{"compound": "Hf3Zr3In intermetallic", "space_group": "P6_3/m", "system": "neutral Hf antisite on the In site (HfIn), simulation box of 28 atoms", "method": "r2SCAN+SOC", "DOS within ~0.4 eV of EF [states/eV per atom]": 0.921}
{"compound": "Y6BiO12", "space_group": "R-3", "system": "N substituting for O (4-fold site), 4.17% N", "method": "PBEsol", "DOS within ~0.4 eV of EF [states/eV per atom]": 0.084}